DFT results

Fe₂Mn (C2/m, #12) (uniaxial strain ε = -2.4% along [001]) was studied in MACE-MPA-0 (machine-learned potential) (remark: doubtful), where its strain-induced change in total energy equals 5.792 meV/atom and its uniaxial stress (tension positive) equals -7.674 GPa.